Computed values

clean Rh(111), surface Rh atom (bonded to 9 Rh, and to C of the adsorbate; 0.1 Å above the adsorbate-free surface's top heavy atom) beside the adsorbed product of the step SiMe3* → SiMe2* + Me* (earlier: SiMe3(NMe2) dissociates at its bond to NMe2), θ = 1.01 nm⁻² by r2SCAN+rVV10 (remark: the product may have lower forms) -> shortest Rh–Rh bond 2.66 Å, maximum bond distance r_max(Rh–Rh) 2.77 Å, Rh–C bond length to the adsorbate 2.07 Å